{"compound": "Zn4Si3GeO12", "space_group": "R3", "method": "SCAN+rVV10", "remark": "doubtful: it includes the strain energy of another functional's geometry", "heat of formation [eV per atom]": -2.22}
{"compound": "intermetallic Cr4Ru8BeSn3", "space_group": "No. 221", "method": "MACE-MPA-0 (machine-learned potential)", "remark": "not the ground state", "heat of formation [eV per atom]": -0.02}
{"compound": "intermetallic Ti4VBi2", "space_group": "No. 140", "method": "r2SCAN", "heat of formation [eV per atom]": -0.23}
{"compound": "In4GaPSb4", "space_group": "No. 8", "method": "PBEsol", "heat of formation [eV per atom]": -0.09}
{"compound": "intermetallic La8Ag2Al", "space_group": "No. 12", "method": "SevenNet-0 (machine-learned potential)", "heat of formation [eV per atom]": -0.15}
{"compound": "HfZr3N2 (hafnium zirconium nitride)", "space_group": "No. 38", "method": "PBEsol", "heat of formation [eV per atom]": -1.37}
{"compound": "RhGaO4 (rhodium gallium oxide)", "space_group": "No. 109", "method": "PBEsol", "heat of formation [eV per atom]": -1.18}
{"compound": "Ca2Ni2Ga3", "space_group": "C2/m", "method": "SevenNet-0 (machine-learned potential)", "heat of formation [eV per atom]": -0.48}
{"compound": "intermetallic BaMgAu2Ga", "space_group": "No. 119", "method": "vdW-DF-C09", "remark": "doubtful: it includes the strain energy of another functional's geometry", "heat of formation [eV per atom]": -0.61}
{"compound": "intermetallic Sr2RhZn", "space_group": "No. 160", "method": "r2SCAN+D3(BJ)", "heat of formation [eV per atom]": -0.34}
{"compound": "Sr2CaIn2As4 (strontium calcium indium arsenide)", "space_group": "No. 12", "method": "LDA", "remark": "doubtful: it includes the strain energy of another functional's geometry", "heat of formation [eV per atom]": -0.83}
{"compound": "W2GeSi3", "space_group": "No. 71", "method": "PBEsol", "heat of formation [eV per atom]": -0.32}
{"compound": "Y2Al3Si2 (yttrium aluminum silicide)", "space_group": "No. 12", "method": "r2SCAN+D3(BJ)", "heat of formation [eV per atom]": -0.61}
{"compound": "intermetallic RuRh2Ga3", "space_group": "No. 123", "method": "PET-MAD-S 1.6 (machine-learned potential)", "heat of formation [eV per atom]": -0.64}
{"compound": "La3Bi2Te", "space_group": "P-3m1", "method": "MS0", "remark": "doubtful: it includes the strain energy of another functional's geometry", "heat of formation [eV per atom]": -1.35}
{"compound": "TiHfNbC3", "space_group": "I4mm", "method": "rev-vdW-DF2", "remark": "doubtful: it includes the strain energy of another functional's geometry", "heat of formation [eV per atom]": -0.92}
{"compound": "MgZnO2 (magnesium zinc oxide)", "space_group": "No. 129", "method": "SevenNet-0 (machine-learned potential)", "heat of formation [eV per atom]": -2.04}
{"compound": "changchengite (IrBiS)", "method": "PBEsol", "heat of formation [eV per atom]": -0.31}
{"compound": "AgCuGa2TeSe3", "space_group": "No. 1", "method": "HSE06", "heat of formation [eV per atom]": -0.54}
{"compound": "Cs2MgCdSbAs", "space_group": "No. 24", "method": "r2SCAN", "heat of formation [eV per atom]": -0.66}
{"compound": "CdHg3STe3", "space_group": "Amm2", "method": "r2SCAN", "heat of formation [eV per atom]": -0.29}
{"compound": "Ga2Al3O8 (gallium aluminum oxide)", "space_group": "No. 12", "method": "r2SCAN+rVV10", "heat of formation [eV per atom]": -2.67}
{"compound": "intermetallic Pt4In", "space_group": "No. 87", "method": "mBEEF", "remark": "doubtful: it includes the strain energy of another functional's geometry", "heat of formation [eV per atom]": -0.22}
{"compound": "K2SrZn2S4 (potassium strontium zinc sulfide)", "space_group": "No. 12", "method": "PBEsol", "heat of formation [eV per atom]": -1.27}
{"compound": "Ba2CdP2 (barium cadmium phosphide)", "space_group": "No. 36", "method": "PBEsol", "heat of formation [eV per atom]": -0.91}
{"compound": "alpha-lithium iodate", "method": "vdW-DF-C09", "remark": "doubtful: it includes the strain energy of another functional's geometry", "heat of formation [eV per atom]": -1.01, "measured": "formation enthalpy -503 kJ/mol, or -1.04 eV/atom (298 K)"}
{"compound": "K3OBr", "space_group": "No. 127", "method": "AM05", "remark": "doubtful: it includes the strain energy of another functional's geometry", "heat of formation [eV per atom]": -1.47}
{"compound": "fergusonite lanthanum niobate", "method": "PBEsol", "heat of formation [eV per atom]": -3.21}
{"compound": "AgNbSe3 (silver niobium selenide)", "space_group": "No. 63", "method": "PBEsol", "heat of formation [eV per atom]": -0.57}
{"compound": "intermetallic Zr3Au2Al", "space_group": "No. 227", "method": "HSE06", "heat of formation [eV per atom]": -0.50}
{"compound": "Ca2Ag2BiSb (calcium silver bismuth antimonide)", "space_group": "No. 26", "method": "r2SCAN", "heat of formation [eV per atom]": -0.72}
{"compound": "intermetallic Hf3Zr3CoIn2", "space_group": "No. 189", "method": "WC", "remark": "doubtful: it includes the strain energy of another functional's geometry", "heat of formation [eV per atom]": -0.24}